First-principles data

CdSnO₃ (R3c) by DFT-PBE (remark: doubtful: it includes the strain energy of another functional's geometry) => relative energy E_rel (reference: R-3 structure) 31.00 meV/atom
S (P3₂21) by r2SCAN+D3(BJ) => relative energy E_rel (reference: R-3 structure) -18.84 meV/atom
paraelectric LiNbO₃ by SevenNet-l3i5+D3(BJ) (machine-learned potential) => relative energy E_rel (reference: R-3 structure) 4.61 meV/atom
KSbO₃ (Fd-3m) by r2SCAN+D3(BJ) (remark: doubtful: it includes the strain energy of another functional's geometry) => relative energy E_rel (reference: R-3 structure) 9.61 meV/atom
VOF (P2₁/c) by DFT-PBE (remark: doubtful: it includes the strain energy of another functional's geometry) => relative energy E_rel (reference: R-3 structure) -30.46 meV/atom
C (P43212) by PBE+D3 => relative energy E_rel (reference: R-3 structure) 68.60 meV/atom
monoclinic Ba₂BiTaO₆ by DFT-PBE => relative energy E_rel (reference: R-3 structure) -0.40 meV/atom